Calculated properties

Task: estimate the DFT-LDA result for a neutral Ca vacancy in Ca4 In1 Zn3 (space group #139) (32-atom supercell) (remark: doubtful).
Answer: density of states within about 0.4 eV of the Fermi energy 0.657 states/eV per atom

Task: estimate the GAM result for a neutral Sb vacancy (site 4 of 6) in Al3 As2 Ga5 Sb6 (space group #6) (supercell size: 32 atoms, reference: pure elements).
Answer: E_f 2.47 eV

Task: estimate the OFR2 result for Ag1 Au1 C2 N2 S2 (space group #9) (remark: doubtful: it includes the strain energy of another functional's geometry).
Answer: AgCNS–AuCNS mixing energy (C2/c endmembers as reference) 1.871 meV atom⁻¹

Task: estimate the HSE06 hybrid DFT result for neutral H in an interstitial position in Ni2 Ru1 W1 (space group #123) (32-atom supercell).
Answer: density of states within about 0.4 eV of the Fermi energy 0.517 states/eV per atom